{"formula": "wurtzite GaN", "sg": "P63mc", "case": "vacancy of N next to interstitial H, charge 0, Cs symmetry", "xc": "PBEsol at r2SCAN's lattice", "interatomic distance d_H–Ga from the defect H, averaged over 2 adjacent Ga atoms [Å]": 1.678}
{"formula": "β-Ga2O3", "sg": "C2/m", "case": "Sn on Ga's site next to interstitial H, charge 0, at a 6-fold site of Ga, Cs symmetry", "xc": "PBEsol at r2SCAN's lattice", "interatomic distance d_H–Ga from the defect H, averaged over 2 adjacent Ga atoms [Å]": 1.715}